Calculated properties

1. LiScTe2 (Imm2): M06-SX (remark: doubtful: it includes the strain energy of another functional's geometry) energy relative to the P-3m1 ordering 46.34 meV/atom
2. AlGaN2 (P3m1): revTPSS (remark: doubtful: it includes the strain energy of another functional's geometry) energy relative to the P-3m1 ordering 2.240 meV/atom
3. ZrTaCSn (P3m1), P3m1 chemical order, 17% hetero-pairs: BLYP (remark: doubtful: it includes the strain energy of another functional's geometry) energy relative to the P-3m1 ordering 9.020 meV/atom
4. CaCePd2As2 (Pmma): BEEF-vdW (remark: doubtful: it includes the strain energy of another functional's geometry) energy relative to the P-3m1 ordering 14.03 meV/atom
5. AlFeCu2O4 (P-31m): GAM (remark: doubtful: it includes the strain energy of another functional's geometry) energy relative to the P-3m1 ordering -89.89 meV/atom
6. Sn4CuAuNi2 (P312): DFT-HSE06 (remark: doubtful: it includes the strain energy of another functional's geometry) energy relative to the P-3m1 ordering 8.398 meV/atom
7. TaZr3C2 (C2/m): MACE-MPA-0 (machine-learned potential) (remark: doubtful: the cells may differ in a second way, such as a distortion that only some of them made, so their differences needn't come from the stated change) energy relative to the P-3m1 ordering 7.027 meV/atom
8. Ru2SiGe (Fm-3m): rev-vdW-DF2 (remark: doubtful: it includes the strain energy of another functional's geometry) energy relative to the P-3m1 ordering 12.88 meV/atom